First-principles data

Task: estimate the vdW-DF-C09 result for the (0001) face of Ni₂Rh₇ (No. 162) (12.8 Å slab).
Answer: net spin moment 0.3 Bohr magnetons per atom

Q: What does DFT (PBEsol) give for the (0001) face of CuFeO₃ (No. 148) (4.5 Å slab) (remark: not the ground state)?
A: The net spin moment is 0.6 Bohr magnetons per atom.

Q: What does DFT (PBEsol) give for the (001) face of Co₅MoPt₆ (No. 71) (17.0 Å slab)?
A: The net spin moment is 0.7 Bohr magnetons per atom.

Task: estimate the r2SCAN meta-GGA result for Fe₂GeMnN (No. 140) (remark: not the ground state).
Answer: net spin moment 1.7 Bohr magnetons per atom

Q: What does HISS give for the (11-20) surface of CoNiCu2 (R-3m) (7.4 Å film) (remark: doubtful: the cells may be in different spin or electronic states, so their differences needn't come from the stated change)?
A: The net spin moment is 0.7 Bohr magnetons per atom.

Task: estimate the EV93 result for the (100) face of AsErPPd (No. 129) (3.9 Å slab).
Answer: net spin moment 0.6 Bohr magnetons per atom

Q: What does mBEEF give for the (010) face of AsCrPd (No. 62) (3.8 Å slab)?
A: The net spin moment is 1.3 Bohr magnetons per atom.

Task: estimate the DFT-LDA result for the (110) face of AlNiRh₂ (No. 225) (4.2 Å slab).
Answer: net spin moment 0.4 Bohr magnetons per atom